According to LDA, Ba2WAuO6 (C2/m) has a calculated band gap E_g of 0.0 eV.
At the LDA level, Ba3NbFe2S9 (P-3m1) shows a calculated band gap E_g of 0.0 eV.